Computed values

dissociative electron capture by gaseous GeH2(AsH3) to give GeH(AsH3) + H⁻ was studied in r2SCAN-D4//ωB97X-D3(BJ) (remark: not checked against measurements), where its 0 K thermochemical threshold energy equals 2.16 eV.

the gas-phase reaction Al(iBu)Cl2 → AlHCl2 + Me2C=CH2 was studied in CCSD(T)//PBE0-D3(BJ) (remark: the same calculation in ωB97M-V missed its lab check), where its one-step enthalpy of the transition state relative to the reactants at 298 K equals 123.8 kJ mol⁻¹.

Within B2GP-PLYP-D3(BJ)//ωB97X-D3(BJ), the dissociative (e,2e) reaction of gas-phase SiH2Br2 leading to neutral SiH2Br and the Br⁺ ion (remark: not checked against measurements) is found to have a 0 K thermochemical threshold energy of 15.55 eV.

An O atom (bonded to 1 In, 1 Ga and 1 Zn; 3.43 Å from the defect) at interstitial H (charge -1; as a hydroxyl; nearest metals Zn at 2.5 Å, Zn at 2.6 Å, Ga at 2.7 Å, Zn at 2.8 Å and Ga at 3.2 Å) in amorphous InGaZnO4 (cooled at 3 K/ps) was studied in DFT-r2SCAN (remark: not checked against measurements; a learned potential made the glass; metals trap two of the electrons, and in HSE06 such forms are almost never as stable as charge +1; includes a lasting rearrangement of the glass; without the cell's charged background, about 0.2 eV higher per unit of positive charge; with the core hole its sign may differ), where its initial-state O 1s binding energy relative to the average for oxygen in the defect-free film equals 0.06 eV and its initial-state O 1s core-level binding energy shift relative to the same atom in the defect-free structure equals -0.22 eV.

Substitutional beryllium on the silicon site in low quartz (silicon(IV) oxide) (charge -2, atom: Si with 4 O at 1.56 to 1.65 Å, 3.0 Å from the defect) was studied in HSE06 ΔSCF on r2SCAN geometries (remark: such values missed their lab check; the frozen core may make Si's shifts 10 to 20% too large), where its binding-energy shift of the Si 2p photoemission peak from its position in the defect-free material equals -2.63 eV.

A Zn atom (with a share of the trapped electrons; neighbours O at 2.00, 2.05 and 2.46 Å; nearest metal Zn at 2.51 Å; 1.84 Å from the defect) at an O vacancy (charge 0; the missing O was bonded to 2 In and 2 Zn; nearest metals Zn at 1.7 Å, Zn at 1.8 Å, In at 2.4 Å, In at 2.7 Å and Zn at 2.7 Å) in amorphous In-Ga-Zn oxide (In:Ga:Zn = 5:1:3) was studied in LAK ΔSCF on r2SCAN geometries (remark: not checked against measurements; a learned potential made the glass), where its Zn 2p core-level shift (CLS) from the mean Zn binding energy in the pristine film equals 0.21 eV.

Within transition-state theory on CCSD(T)//PBE0-D3(BJ), the gas-phase reaction SiMe2Cl2 + NH3 → SiMeCl2(NH2) + CH4 (remark: not checked against measurements; the barrier from the reactants' complex may be much higher) is found to have a log10 of the rate per molecule in s⁻¹ at a co-reactant partial pressure of 100 Pa and 200 °C of -20.4, a log10 of the rate per molecule in s⁻¹ at a co-reactant partial pressure of 100 Pa and 300 °C of -16.4 and a log10 of the rate per molecule in s⁻¹ at a co-reactant partial pressure of 100 Pa and 400 °C of -13.6.

Within HSE06 ΔSCF on r2SCAN+rVV10 geometries, a C atom (in C4H9S; bonded to 2 H, C and S) of reacted BuSH (split into C4H9S (on Zr) and H (on O)) on hydroxylated monoclinic ZrO2(-111), with 4.5 bridging OH per nm² (coverage 0.75 per nm²) (remark: not checked against measurements; other products may be lower) is found to have a core-level C 1s binding-energy shift (relative to C bonded to 2 H, C and S in gaseous BuSH) of -1.94 eV.